The vacancy-Zn pair (V_O–Zn_Ga) in IGZO (InGaZnO4) in P2/m, monoclinic (ordered cations, ground-state configuration in each charge state) was studied in DFT (r2SCAN) (remark: not checked against measurements), where its lowest principal value of the elastic dipole tensor for q = -1, E_F = E_VBM (positive = expansive) equals -6.8 eV, its elastic dipole tensor, middle principal component, q = -1, E_F at VBM, positive if the defect expands the lattice equals -5.2 eV and its elastic dipole tensor, max. principal value (q = -1, E_F at VBM, > 0 for expansion) equals -3.2 eV.
Within DFT (r2SCAN), a vacancy of O in θ-Al2O3 in C2/m (in its lowest form at each charge) (remark: the supercell may bias an open shell's anisotropy; not checked against measurements) is found to have a lowest principal value of the elastic dipole tensor for q = -1, E_F = E_VBM (positive = expansive) of -2.9 eV, an elastic dipole tensor, middle principal component, q = -1, E_F at VBM, positive if the defect expands the lattice of 1.8 eV and an elastic dipole tensor, max. principal value (q = -1, E_F at VBM, > 0 for expansion) of 5.5 eV.
Within DD-r²SCAN, the vacancy-As pair (V_Ga–As_N) in wurtzite gallium nitride (ground-state structure at each charge state q) (remark: not checked against measurements) is found to have a lowest principal value of the elastic dipole tensor for q = -3, E_F = E_VBM (positive = expansive) of 13.1 eV, an elastic dipole tensor, middle principal component, q = -3, E_F at VBM, positive if the defect expands the lattice of 16.7 eV and an elastic dipole tensor, max. principal value (q = -3, E_F at VBM, > 0 for expansion) of 25.3 eV.
Within DFT (r2SCAN), Pb incorporated on the Hf sublattice in monoclinic hafnium oxide (ground-state structure at each charge state q) (remark: not checked against measurements) is found to have a lowest principal elastic dipole moment at charge 0 (positive sign: defect expands the lattice) of 4.4 eV, a median of the three elastic dipole tensor eigenvalues for the defect with charge 0 (positive when the crystal tends to expand) of 7.1 eV and a largest principal value of the elastic dipole tensor in charge state 0 (positive for lattice expansion) of 7.7 eV.
Within hybrid DFT (HSE06), an Al-on-N antisite defect in wurtzite aluminum nitride in P63mc, hexagonal (ground-state structure at each charge state q) (remark: not checked against measurements) is found to have a lowest principal value of the elastic dipole tensor for q = +1, E_F = E_VBM (positive = expansive) of 21.1 eV, an elastic dipole tensor, middle principal component, q = +1, E_F at VBM, positive if the defect expands the lattice of 21.1 eV and an elastic dipole tensor, max. principal value (q = +1, E_F at VBM, > 0 for expansion) of 28.3 eV.
S on O's site in α-quartz SiO2 in P3221 (in its lowest form at each charge) was studied in DD-r²SCAN (remark: the supercell may bias an open shell's anisotropy; not checked against measurements), where its lowest principal value of the elastic dipole tensor for q = +1, E_F = E_VBM (positive = expansive) equals 0.0 eV, its elastic dipole tensor, middle principal component, q = +1, E_F at VBM, positive if the defect expands the lattice equals 1.4 eV and its elastic dipole tensor, max. principal value (q = +1, E_F at VBM, > 0 for expansion) equals 7.3 eV.
Within hybrid DFT (HSE06), interstitial C in 3C-silicon carbide (ground-state structure at each charge state q) (remark: the spin is unsure; not checked against measurements) is found to have a lowest principal elastic dipole moment at charge 0 (positive sign: defect expands the lattice) of 14.2 eV, a median of the three elastic dipole tensor eigenvalues for the defect with charge 0 (positive when the crystal tends to expand) of 14.2 eV and a largest principal value of the elastic dipole tensor in charge state 0 (positive for lattice expansion) of 28.2 eV.
Within DD-r²SCAN, a Ge-vacancy complex (V_C–Ge_C) in diamond (carbon) (ground-state structure at each charge state q) is found to have a lowest principal value of the elastic dipole tensor for q = -1, E_F = E_VBM (positive = expansive) of -15.8 eV, an elastic dipole tensor, middle principal component, q = -1, E_F at VBM, positive if the defect expands the lattice of 28.3 eV and an elastic dipole tensor, max. principal value (q = -1, E_F at VBM, > 0 for expansion) of 34.6 eV.
Within DFT (r2SCAN), H at an interstitial site in beta-silicon nitride in P63/m, hexagonal (ground-state structure at each charge state q) (remark: not checked against measurements) is found to have a lowest principal value of the elastic dipole tensor for q = -1, E_F = E_VBM (positive = expansive) of 2.9 eV, an elastic dipole tensor, middle principal component, q = -1, E_F at VBM, positive if the defect expands the lattice of 5.0 eV and an elastic dipole tensor, max. principal value (q = -1, E_F at VBM, > 0 for expansion) of 12.5 eV.
O on N's site next to a vacancy of B in BN in F-43m (in its lowest form at each charge) was studied in hybrid DFT (HSE06) (remark: not checked against measurements), where its lowest principal elastic dipole moment at charge 0 (positive sign: defect expands the lattice) equals -1.2 eV, its median of the three elastic dipole tensor eigenvalues for the defect with charge 0 (positive when the crystal tends to expand) equals -1.2 eV and its largest principal value of the elastic dipole tensor in charge state 0 (positive for lattice expansion) equals 7.5 eV.
Within DFT (r2SCAN), the Li-F pair (Li_Zn–F_O) in B4 zinc oxide (ground-state structure at each charge state q) (remark: not checked against measurements) is found to have a lowest principal elastic dipole moment at charge 0 (positive sign: defect expands the lattice) of -0.5 eV, a median of the three elastic dipole tensor eigenvalues for the defect with charge 0 (positive when the crystal tends to expand) of -0.1 eV and a largest principal value of the elastic dipole tensor in charge state 0 (positive for lattice expansion) of 0.5 eV.
Tc incorporated on the Zr sublattice in monoclinic zirconia (ground-state structure at each charge state q) was studied in DD-r²SCAN (remark: the supercell may bias an open shell's anisotropy; not checked against measurements), where its lowest principal value of the elastic dipole tensor for q = -1, E_F = E_VBM (positive = expansive) equals -5.8 eV, its elastic dipole tensor, middle principal component, q = -1, E_F at VBM, positive if the defect expands the lattice equals 1.0 eV and its elastic dipole tensor, max. principal value (q = -1, E_F at VBM, > 0 for expansion) equals 5.3 eV.